Computed values

Compound & Space group & System & Theory & Result \\
\hline
Pt39Ag26F & R3, #146 & nonmagnetic calculation & DFT (r2SCAN) & average volume per atom 15.9 Å³ per atom \\
Nb10C7 (151) & C2/m, #12 & - & DFT (r2SCAN) & E_ad of H using r²SCAN -1.19 eV; E_ad of Cl using r²SCAN -2.87 eV; difference in adsorption energies (H minus Cl) at the r²SCAN level 1.68 eV \\